SevenNet-0 (machine-learned potential) run on rhombohedral CoPdSn6 (R-3), cell parameters taken from CoCuSn6 finished: elastic stiffness constant C11 = 86.06 GPa, elastic stiffness constant C12 = 69.79 GPa, elastic stiffness constant C13 = 60.17 GPa, elastic stiffness constant C33 = 78.60 GPa, elastic stiffness constant C44 = 0.75 GPa